With LMBJ, we obtain for Fe₆Al₃InSi₆ (iron aluminum indium silicide) (P1, no. 1) a calculated band gap Eg of 0.28 eV.
In the lab, W (bcc, Im-3m) shows a work function of 4.5 eV (single crystal, (311) face, probe-hole field emission microscopy). Calculations on the (311) surface of W (Pm-3n) (4.4 Å film) with r2SCAN+SOC yield a WF of 4.30 eV.
With r²SCAN, we obtain for a (101̄0)-oriented intermetallic Hf₆ZrTi₂ surface (P6/mmm, no. 191) (16.8 Å thick) a DOS within ~0.2 eV of EF of 1.061 states/eV per atom.
Calculations on a neutral W-site vacancy in intermetallic W₄Cr₅ (I4/mmm, no. 139) (supercell size: 27 atoms, chemical potential limit: Cr-rich) with r²SCAN yield a ΔEf of 3.98 eV.